As measured, undoped CdTe (zincblende, F-43m) has a band gap of 1.49 eV (298 K, direct). At the r2SCAN+rVV10 level, Bi(Cd) (site 2 of 2) in CdTe [No. 5] (under -1.5% of biaxial strain in the (10-10) plane, 1 in 12) shows a calculated widest gap in the density of states around EF of 0.658 eV and a calculated E_gap (HOMO-LUMO) of 0.000 eV. At the r²SCAN level, ordered Ge0.875Si0.125 [No. 31] shows a calculated widest gap in the density of states around EF of 0.239 eV and a calculated E_gap (HOMO-LUMO) of 0.239 eV.